Within r2SCAN+rVV10, Al2Si4O10(O2) [P-1] (at 600 K) is found to have a median free path (heat carriers) of 14 nm, a median speed (heat carriers) of 4.1 km/s and a median lifetime (heat carriers) of 2.7 ps.